First-principles data

According to optB88-vdW//rev-vdW-DF2, Cl atom transfer from adsorbed SiBr2Cl to the Si-terminated NbSi2(10-12) surface, leaving SiBr2* (remark: the same calculation in rev-vdW-DF2 missed its lab check) has a transition-state energy relative to the adsorbed reactant of 0.22 eV.